First-principles data

| Crystal | Symmetry | Case | Theory | Remark | Result |
|---|---|---|---|---|---|
| Zn 3-mer on clean Si(100) reconstructed p(2×2) with buckled dimers | - | most stable three-dimensional or standing geometry | r2SCAN+rVV10 | - | shortest Zn-Zn distance within the cluster 2.53 Å; shortest distance to a surface Si atom 2.41 Å; net Hirshfeld spin moment on the cluster 0.0 μB; adhesion energy against the free cluster frozen in this shape (positive if bound) 4.12 eV |
| cubic molybdenum | Im-3m, no. 229 | (100) cleavage through a layer of substitutional Si on Mo sites, 1 Si per 4 primitive in-plane unit cells (planar density 2.52 × 10¹⁴ cm⁻²), electrically neutral cell, fracture plane between layers initially 1.58 Å apart | PBEsol on rescaled r2SCAN geometries | not checked against measurements; may be of another magnetic state | relaxed work of separation (both faces together) 6.56 J/m² |
| Al–N(CH3)2 bond cleavage in Al(N(CH3)2)(EtCp)*, giving Al(EtCp)* and N(CH3)2*, on Al/Ru-terminated RuAl(110) | - | - | rev-vdW-DF2 | this method puts whole depositions too far uphill; an adsorbate's ring lies on the surface, and has nearly left its metal | reaction energy (each species adsorbed separately) 0.47 eV |
| amorphous In-Ga-Zn oxide (In:Ga:Zn = 3:1:2) | - | Ga atom (with a share of the trapped electrons; neighbours O at 1.87, 1.88 and 1.98 Å; nearest metal In at 2.64 Å; 1.83 Å from the defect) at an O vacancy (charge 0; the missing O was bonded to 2 In, 1 Ga and 1 Zn; nearest metals In at 1.7 Å, Ga at 1.8 Å, In at 2.7 Å, Zn at 2.7 Å and Ga at 3.6 Å) | LAK on r2SCAN geometries | such values missed their lab check; a learned potential made the glass | quadrupole coupling C_Q of ⁷¹Ga -22.1 MHz; field-gradient asymmetry η 0.45 |
| a free-standing (210) film of 8 cation layers cut from antipolar orthorhombic (Pbca) HfO2 | - | indexed on a 10.0 × 5.2 × 5.0 Å cell, with 3 H2O taken up on each face per 73 Å² cell | r2SCAN+rVV10 | not checked against measurements; sensitive to the arrangement of H; the k-mesh can miss a band edge | ionisation energy (mean of both faces) 6.30 eV; electron affinity (mean of both faces) 1.79 eV; computed band gap (counting any surface states) 4.51 eV |
| α-cristobalite SiO2(101) with 2.4 OSiMe3 and 2.4 OH per nm² | - | C atom (in a molecule with no bond to the surface; bonded to 3 H and C; one of 4 alike) of intact adsorbed Si(OEt)4, coverage 0.61 per nm² | PBEsol ΔSCF on r2SCAN+rVV10 geometries | its lab check passed, but had no case like this; one of several forms of this termination | core-level C 1s binding energy (from the vacuum level of the adsorbate-free surface, calibrated to one measured line) 289.66 eV |
| ZrSi2 | Cmcm | B trapped at a vacancy of Zr, B next to 3 Si and 1 Zr, host Si displaced off the lattice sites, including the vacancy's formation, B taken from B2H6 with release of H2, removed Zr referred to the pure element | r²SCAN | not checked against measurements | solution energy (without zero-point energy) 4.78 eV; solution energy (with zero-point energy) 4.42 eV |
| VN | P-6m2 | K on V's site | r²SCAN | not checked against measurements; a structure wasn't relaxed in its final electronic state | solution energy (against bulk K and bulk V) 9.92 eV |